Simulation summary

With r2SCAN+rVV10, we obtain for HgAsCl3 in P21/c an enthalpy of formation of -0.65 eV atom⁻¹.
Calculations on Zr₃ON in No. 148 with r2SCAN meta-GGA yield an enthalpy of formation of -1.95 eV atom⁻¹.
Calculations on a random solid solution of Bi₁.₂₅Ir₀.₇₅Te₃ in No. 166 with r2SCAN+rVV10 yield an enthalpy of formation of -0.17 eV atom⁻¹.
With r2SCAN meta-GGA, we obtain for a random solid solution of CaMo₀.₂₅Se₀.₇₅O₄ in No. 88 an enthalpy of formation of -2.05 eV atom⁻¹.
Calculations on a random alloy of Cu0.746Ag0.254 in Fm-3m with r2SCAN meta-GGA yield an enthalpy of formation of 0.09 eV atom⁻¹.
With r2SCAN+rVV10, we obtain for PaGa₂TlCl₈ in No. 10 an enthalpy of formation of -1.52 eV atom⁻¹.
Calculations on a random solid solution of Hf₀.₆₂₉Zr₀.₃₇₁S₂ in No. 164 with r2SCAN+rVV10 yield an enthalpy of formation of -1.80 eV atom⁻¹.
With r2SCAN meta-GGA, we obtain for BiBa₅Po₄O₁₅ in No. 12 an enthalpy of formation of -1.96 eV atom⁻¹.
Calculations on a random alloy of V0.75Ti0.25B2 in P6/mmm with r2SCAN meta-GGA yield an enthalpy of formation of -0.85 eV atom⁻¹.
With r2SCAN meta-GGA, we obtain for a random solid solution of AgAl₀.₅Ga₀.₅Se₂ in No. 122 an enthalpy of formation of -0.64 eV atom⁻¹.
Calculations on a random solid solution of ScMg₀.₅Al₀.₅ in No. 221 with r2SCAN meta-GGA yield an enthalpy of formation of -0.28 eV atom⁻¹.
With r2SCAN meta-GGA, we obtain for AlY₃O₆ in No. 36 an enthalpy of formation of -3.74 eV atom⁻¹.